Simulation summary

formula, space group, case, theory, remark, specific surface energy [J/m²]
orthorhombic ordered Hg0.6Zn0.4Te(1 0 0) slab, "Imm2, orthorhombic", 4.5 Å thick film, r2SCAN+D4, doubtful: it includes the strain energy of another functional's geometry, 0.24